DFT results

Calculations on magnesium vanadium nitride (MgV47N24) (Cm) with r2SCAN meta-GGA yield a formation energy of -1.07 eV/atom.